DFT results

At the TASK level, an interstitial H atom near the interface of a Si3N4 layer on Si(111) (depth of 3.3 Å in amorphous Si3N4 from interface 1, 1 N neighbor(s) in charge state +1, 1 Si neighbor(s) in charge state -1) (remark: one site in one model; shallow levels aren't counted) shows a preferred charge state for a Fermi level at the Si valence-band edge of 1 e and an equilibrium defect charge for the Fermi level at EC of Si of -1 e.
According to r2SCAN, an interstitial H atom near the interface of a SiO2 layer on Si(110) (7.7 Å into Si, measured from interface 1, 2 Si bonds (q = +1), 1 Si bonds (q = -1)) (remark: one site in one model; shallow levels aren't counted) has a preferred charge state for a Fermi level at the Si valence-band edge of 1 e and an equilibrium defect charge for the Fermi level at EC of Si of -1 e.